{"compound": "sodium platinum selenide (Na₂PtSe₂)", "space_group": "Cmc2₁, no. 36", "method": "MACE-MPA-0 (machine-learned potential)", "Hill shear modulus [GPa]": 12.85, "polycrystalline Young's modulus (Hill) [GPa]": 33.98, "Poisson's ratio from the Hill-averaged bulk and shear moduli": 0.322, "longitudinal wave velocity of the polycrystalline aggregate [km s⁻¹]": 2.914, "S-wave velocity of the polycrystalline material [km s⁻¹]": 1.493, "θD^el [K]": 175.1}
{"compound": "CaTi2O4-type Al₂MgO₄", "method": "PBEsol", "Hill shear modulus [GPa]": 126.6, "polycrystalline Young's modulus (Hill) [GPa]": 315.9, "Poisson's ratio from the Hill-averaged bulk and shear moduli": 0.247, "longitudinal wave velocity of the polycrystalline aggregate [km s⁻¹]": 9.786, "S-wave velocity of the polycrystalline material [km s⁻¹]": 5.670, "θD^el [K]": 915.6, "experiment": "Al2MgO4 (Fd-3m): Young's modulus = 260 GPa (ceramic); Al2MgO4 (spinel, Fd-3m): shear modulus = 108 GPa (single crystal, 298 K, Hill average from single-crystal elastic constants), Poisson's ratio = 0.26 (polycrystal, 293 K), longitudinal speed of sound = 9.73 km/s (polycrystal), transverse speed of sound = 5.502 km/s (single crystal, 298 K, natural ordered spinel, isotropic average from single-crystal elastic constants, resonant ultrasound), Debye temperature = 887 K (from elastic constants)"}
{"compound": "SrMg2Zn2", "space_group": "I4/mmm", "method": "PET-MAD-S 1.6 (machine-learned potential)", "Hill shear modulus [GPa]": 16.24, "polycrystalline Young's modulus (Hill) [GPa]": 42.48, "C11 [GPa]": 44.13, "C12 [GPa]": 32.67, "C13 [GPa]": 31.44, "C33 [GPa]": 52.95}
{"compound": "WRhPtNi intermetallic", "space_group": "I-4m2, no. 119", "method": "MACE-MPA-0 (machine-learned potential)", "Hill shear modulus [GPa]": 125.0, "polycrystalline Young's modulus (Hill) [GPa]": 328.0, "C11 [GPa]": 404.7, "C12 [GPa]": 257.2, "C13 [GPa]": 216.3, "C33 [GPa]": 435.7}
{"compound": "La8P4SeS2", "space_group": "C2/m", "method": "PET-OMat-S (machine-learned potential)", "Hill shear modulus [GPa]": 33.82, "polycrystalline Young's modulus (Hill) [GPa]": 86.20, "highest Γ-point phonon frequency of the simulation cell [cm^-1]": 267.2, "excess enthalpy over a mechanical mixture of C2/m La₈P₄S₃ and C2/m La₈P₄Se₃ [meV per atom]": -0.812, "Poisson's ratio from the Hill-averaged bulk and shear moduli": 0.274, "longitudinal wave velocity of the polycrystalline aggregate [km s⁻¹]": 4.516}
{"compound": "strontium calcium nickel fluoride (SrCaNi₄F₁₂)", "space_group": "C2/m, no. 12", "method": "CHGNet 0.3.0+D3(BJ) (machine-learned potential)", "Hill shear modulus [GPa]": 18.00, "polycrystalline Young's modulus (Hill) [GPa]": 48.77, "highest Γ-point phonon frequency of the simulation cell [cm^-1]": 395.0, "excess enthalpy over a mechanical mixture of P-31m SrNi₂F₆ and P-31m CaNi₂F₆ [meV per atom]": 3.975, "Poisson's ratio from the Hill-averaged bulk and shear moduli": 0.354, "longitudinal wave velocity of the polycrystalline aggregate [km s⁻¹]": 4.440}
{"compound": "Si₈Se₃S", "space_group": "Cm, no. 8", "method": "rev-vdW-DF2", "remark": "doubtful: it relaxed to a cell whose proportions differ from the given one's by over 8%", "Hill shear modulus [GPa]": 26.87, "polycrystalline Young's modulus (Hill) [GPa]": 65.53, "highest Γ-point phonon frequency of the simulation cell [cm^-1]": 519.2, "excess enthalpy over a mechanical mixture of Cmcm Si₂Se and Cmcm Si₂S [meV per atom]": 0.150, "Poisson's ratio from the Hill-averaged bulk and shear moduli": 0.220}
{"compound": "Ta4NbGe3", "space_group": "I4/mcm", "method": "SevenNet-l3i5 (machine-learned potential)", "Hill shear modulus [GPa]": 62.83, "polycrystalline Young's modulus (Hill) [GPa]": 170.1, "Poisson's ratio from the Hill-averaged bulk and shear moduli": 0.353, "longitudinal wave velocity of the polycrystalline aggregate [km s⁻¹]": 4.666, "S-wave velocity of the polycrystalline material [km s⁻¹]": 2.222, "θD^el [K]": 290.1}
{"compound": "TiSiC₂", "space_group": "P-4m2, no. 115", "method": "PBEsol", "Hill shear modulus [GPa]": 72.15, "polycrystalline Young's modulus (Hill) [GPa]": 192.4, "C11 [GPa]": 365.8, "C12 [GPa]": 59.39, "C13 [GPa]": 143.1}
{"compound": "Nb₁₂Ta₃Mo intermetallic", "space_group": "Amm2, no. 38", "method": "PET-OMAD-S (machine-learned potential)", "Hill shear modulus [GPa]": 26.78, "polycrystalline Young's modulus (Hill) [GPa]": 76.05, "highest Γ-point phonon frequency of the simulation cell [cm^-1]": 217.3, "excess enthalpy over a mechanical mixture of I4/mmm Nb₃Mo and I4/mmm Nb₃Ta [meV per atom]": -2.879, "Poisson's ratio from the Hill-averaged bulk and shear moduli": 0.420, "longitudinal wave velocity of the polycrystalline aggregate [km s⁻¹]": 4.306}
{"compound": "lanthanum tin iodide (La₂SnI₂)", "space_group": "P-3m1, no. 164", "method": "PET-OMat-S+D3(BJ) (machine-learned potential)", "Hill shear modulus [GPa]": 9.93, "polycrystalline Young's modulus (Hill) [GPa]": 25.70, "C11 [GPa]": 36.23, "C12 [GPa]": 14.22, "C13 [GPa]": 14.45, "C33 [GPa]": 29.43}
{"compound": "Cd4Hg6Se4Te5S", "space_group": "Pm", "method": "Stillinger-Weber (force field)", "Hill shear modulus [GPa]": 19.42, "polycrystalline Young's modulus (Hill) [GPa]": 51.23, "highest Γ-point phonon frequency of the simulation cell [cm^-1]": 345.8, "excess enthalpy over a mechanical mixture of R3m Cd₂Hg₃Se₂Te₃ and R3m Cd₂Hg₃Se₂S₃ [meV per atom]": -1.919, "Poisson's ratio from the Hill-averaged bulk and shear moduli": 0.319, "longitudinal wave velocity of the polycrystalline aggregate [km s⁻¹]": 3.183}
{"compound": "Ru₆Ta₃Mo₃Ni₄ intermetallic", "space_group": "Fmm2, no. 42", "method": "MACE-MPA-0 (machine-learned potential)", "Hill shear modulus [GPa]": 83.83, "polycrystalline Young's modulus (Hill) [GPa]": 225.8, "highest Γ-point phonon frequency of the simulation cell [cm^-1]": 205.1, "excess enthalpy over a mechanical mixture of P4mm Ru₃Mo₃Ni₂ and P4mm Ru₃Ta₃Ni₂ [meV per atom]": -25.53, "Poisson's ratio from the Hill-averaged bulk and shear moduli": 0.347, "longitudinal wave velocity of the polycrystalline aggregate [km s⁻¹]": 5.396}
{"compound": "Ta2WTiC4", "space_group": "I-4m2", "method": "PET-MAD-S 1.6 (machine-learned potential)", "Hill shear modulus [GPa]": 160.4, "polycrystalline Young's modulus (Hill) [GPa]": 401.4, "C11 [GPa]": 632.8, "C12 [GPa]": 94.45, "C13 [GPa]": 83.29, "C33 [GPa]": 630.6}
{"compound": "In₃Hg₂Li₃Se₃S₅", "space_group": "P1, no. 1", "method": "HSE06", "Hill shear modulus [GPa]": 17.15, "polycrystalline Young's modulus (Hill) [GPa]": 45.18, "excess enthalpy over a mechanical mixture of P-4 Li₃Hg₂In₃Se₈ and P-4 Li₃Hg₂In₃S₈ [meV per atom]": 6.919, "Poisson's ratio from the Hill-averaged bulk and shear moduli": 0.317, "longitudinal wave velocity of the polycrystalline aggregate [km s⁻¹]": 3.630, "S-wave velocity of the polycrystalline material [km s⁻¹]": 1.877}
{"compound": "PtAu8Ag6", "space_group": "R-3", "method": "EAM (force field)", "Hill shear modulus [GPa]": 20.86, "polycrystalline Young's modulus (Hill) [GPa]": 59.48, "C11 [GPa]": 175.4, "C12 [GPa]": 117.4, "C13 [GPa]": 109.1, "C33 [GPa]": 180.4}